crystal & symmetry & functional & volume [Å^3/atom] \\
\hline
orthorhombic O$_6$Si$_2$Sn & C222, No. 21 & DFT (PBEsol) & 16.3 \\
trigonal SiSn$_3$ & P3m1, No. 156 & DFT (PBEsol) & 30.7 \\
B20 FeSi & - & DFT-LDA & 10.5 \\
orthorhombic AsGaInN & I2$_1$2$_1$2$_1$, No. 24 & SevenNet-0 (machine-learned potential) & 19.6 \\